Compound & System & Method & Remark & Result \\
\hline
hydroxylated (101) face of α-cristobalite (SiO2) bearing 4.9 Q³ silanols per nm² & etch step (*O)SiF3 + H2O(g) + H2O(g) → *OH + H2O(g) + SiF3(OH)(g) (H2O breaking the last Si-O back bond, with a second H2O as the proton's relay; once the site has reacted with 2 HF), 1.63 nm² cell & r2SCAN+rVV10 & the saddle covers only a later part of the step & zero-point energy correction to the barrier relative to the adsorbed reactant -0.07 eV; ZPE correction to the transition-state energy relative to the separated reactants 0.18 eV \\
Cl-terminated Si(100)-(2×1) (one Cl per dimer atom) & etch step ClF3(g) → ClF (near the surface, with no covalent bond to it) + F (held as an anion, near the surface but with no covalent bond to it) + F (on the site's own Si), with the surface's Si-Si parted (the first reaction of ClF3 near the Si-Si dimer bond of (*Si)2(*SiCl)SiCl), 1.18 nm² cell & r2SCAN+rVV10 & - & zero-point energy correction to the barrier relative to the adsorbed reactant -0.04 eV; ZPE correction to the transition-state energy relative to the separated reactants -0.02 eV; ΔE_ZPE of adsorption into the pre-reaction state 0.01 eV \\
OH/H-terminated Si0.5Ge0.5(100) (OH on Si and H on Ge in each dimer, alternating sides of the row) & etch step (*GeH)(*Si)2Si(OH) + HF(g) → (*GeH)(*Si)2SiF + H2O(g) (HF replacing OH), at the Si that starts bonded to O at 1.66, Si at 2.35, Si at 2.36 and Ge at 2.47 Å, whose 1.66 Å bond breaks, 1.22 nm² cell & r2SCAN+rVV10 & one random arrangement of the alloy & zero-point energy correction to the barrier relative to the adsorbed reactant -0.01 eV; ZPE correction to the transition-state energy relative to the separated reactants 0.07 eV; ΔE_ZPE of adsorption into the pre-reaction state 0.08 eV; ZPVE term in ΔE_r (sep. reactants → sep. products) 0.02 eV \\